DFT results

We ran r2SCAN on HSE06 geometries on a complex of indium on the tin site and indium on the tin site in tetragonal rutile tin dioxide (charge -1, spin 1/2, about Cs symmetry, nucleus: Sn with 6 O at 2.04 to 2.07 Å, 4.89 Å from the atom with the most spin, mean of 2 alike) (remark: the isotropic part lacks core polarization) and found that its isotropic ¹¹⁹Sn hyperfine coupling constant A_iso is 21.2 MHz and its anisotropic part (A∥ − a)/2 of the ¹¹⁹Sn hyperfine interaction is -0.49 MHz.